1. Sc5TiAl3 in P63/mcm: r2SCAN maximum integrated spin magnetization within an atomic sphere 1.37 μ_B, altermagnetic stabilisation energy, min E_other − min EAM -14 meV per magnetic atom
2. CsNiThSe3 in P-1: r2SCAN+rVV10 maximum integrated spin magnetization within an atomic sphere 0.90 μ_B
3. Ce2IrIn8 in P4/mmm: r2SCAN maximum integrated spin magnetization within an atomic sphere 0.96 μ_B
4. NbMn4Pt in F-43m: r2SCAN maximum integrated spin magnetization within an atomic sphere 2.93 μ_B, altermagnetic stabilisation energy, min E_other − min EAM -33 meV per magnetic atom
5. NbCoNi2 in Amm2: r2SCAN maximum integrated spin magnetization within an atomic sphere 0.93 μ_B, mean spin-splitting energy over the uppermost 1 eV of the occupied bands 0.065 eV, average spin splitting in the lowest 1 eV of unoccupied states 0.056 eV, altermagnetic stabilisation energy, min E_other − min EAM -7.1 meV per magnetic atom
6. Nb2MnB2 in Immm: r2SCAN maximum integrated spin magnetization within an atomic sphere 2.50 μ_B
7. Fr2Np2O7 in C2/m: r2SCAN+U maximum integrated spin magnetization within an atomic sphere 0.86 μ_B
8. Tl3CrS3 in P21/m: r2SCAN+rVV10 maximum integrated spin magnetization within an atomic sphere 2.79 μ_B